First-principles data

Task: estimate the PBEsol result for Sn segregated to the (21-31) twin boundary of hcp Ru (Γ = 1/0.93 atoms/nm²) (remark: the same calculation in r2SCAN missed its lab check).
Answer: energy change on moving the solute from a substitutional site in bulk Ru to the most stable segregation site -1.24 eV